Calculated properties

formula, symmetry, system, theory, calculated band-gap energy [eV], measured
alpha-As2Te3, C2/m, -, HSE06, 0.76, "band gap = 1.0 eV (monoclinic, 0 K)"
SiAsS, C2/m, -, HSE06, 1.89, -
ordered Hg0.5Cd0.5Te, R3m, -, GW (G0W0@r2SCAN), 0.52, -
Ti3TaC4, Pm-3m, -, r2SCAN, 0.00, -
CuBe2GaSe4, I-4, -, r2SCAN, 1.74, -
YMg2Fe9, R-3m, -, r2SCAN, 0.00, -
CdSiAsP, Cc, -, DD-RSH-CAM with spin-orbit coupling, 1.82, -
Cu5O2(AsO4)2, P-1, -, HSEsol, 3.08, -
PdAu2, P-3m1, -, r2SCAN, 0.00, -
Sr3Ta2O8, C2/m, no spin, HSE06, 5.62, -
CoC6O2N6H8, C2/m, -, HSE06, 4.18, -
BiSb3S6, P21/m, -, HSE06, 1.40, -
AgCuCdSiS4, I-4, -, HSE06, 2.12, -
Sr3SnI2, Immm, -, HSE06, 0.49, -
CaSb4Te7, P-3m1, -, HSE06, 0.76, -
AgCu2SbTe4, I-42m, -, HSE06, 0.00, -
CaCu2O2, I41/amd, -, HSE06, 2.68, -
Cu3Ni4ZrO12, Im-3, -, r2SCAN, 0.00, -
LiAuS, Fddd, -, HSE06, 2.23, -
BaSrSiSe4, P21/m, -, HSE06, 3.08, -
K2Ca3Br8, C2/m, start: HSE06, GW (G0W0@HSE06), 7.73, -
Mn2ZnN, Cmcm, no spin, r2SCAN, 0.00, -
BaZn2O3, Cmc21, -, r2SCAN, 2.40, -
AgZn2InTe4, I-4, -, G0W0 with spin-orbit coupling, 1.24, -